Q: What does PBEsol give for AgInS2 (P3m1)?
A: The density of states N(E) averaged over approximately E$_{F}$ ± 0.2 eV is 0.177 states/eV per atom and the relative total energy (I$\bar{4}$2d phase taken as zero) is 93.68 meV atom⁻¹.

Q: What does PBE give for rock-salt TaC (Fm-3m) (-3% biaxial strain in the (001) plane)?
A: The density of states N(E) averaged over approximately E$_{F}$ ± 0.2 eV is 0.300 states/eV per atom, the average band velocity magnitude at E$_{F}$ is 9.949 10⁵ m/s, the E$_{strain}$ is 59.61 meV atom⁻¹ and the average of the two in-plane principal stresses (tension taken as positive) is -30.25 GPa.

Q: What does PBE give for orthorhombic Ni$_{7}$Pd (Pmmm) (-0.75% biaxial strain parallel to (001))?
A: The density of states N(E) averaged over approximately E$_{F}$ ± 0.2 eV is 1.669 states/eV per atom, the electron spin polarization in an energy window around E$_{F}$ is -79.86 %, the highest spin magnetic moment among all atomic sites is 0.678 μ_B, the E$_{strain}$ is 1.374 meV atom⁻¹ and the average of the two in-plane principal stresses (tension taken as positive) is -2.383 GPa.

Task: estimate the PBEsol result for monoclinic Ni$_{2}$PdPtSi$_{4}$ (Pm) (ε$_{biax}$ = +2% in the (001) plane, all other strains zero).
Answer: density of states N(E) averaged over approximately E$_{F}$ ± 0.2 eV 0.299 states/eV per atom

Q: What does SCAN give for hexagonal MoN$_{2}$Ti (P$\bar{6}$m2) (in the ZrMoN$_{2}$ lattice)?
A: The density of states N(E) averaged over approximately E$_{F}$ ± 0.2 eV is 0.188 states/eV per atom and the average band velocity magnitude at E$_{F}$ is 2.136 10⁵ m/s.

Q: What does rev-vdW-DF2 give for rhombohedral copper gallium ditelluride (R3m)?
A: The density of states N(E) averaged over approximately E$_{F}$ ± 0.2 eV is 0.526 states/eV per atom and the average band velocity magnitude at E$_{F}$ is 6.750 10⁵ m/s.

Q: What does r2SCAN+rVV10 give for W4BSe (I-4m2)?
A: The density of states N(E) averaged over approximately E$_{F}$ ± 0.2 eV is 0.749 states/eV per atom.

Q: What does PBEsol give for orthorhombic ordered Zr$_{0.5}$Ti$_{0.5}$Si (Pmc2$_{1}$) (-1.2% biaxial strain parallel to (001))?
A: The density of states N(E) averaged over approximately E$_{F}$ ± 0.2 eV is 0.295 states/eV per atom, the E$_{strain}$ is 4.265 meV atom⁻¹ and the average of the two in-plane principal stresses (tension taken as positive) is -3.486 GPa.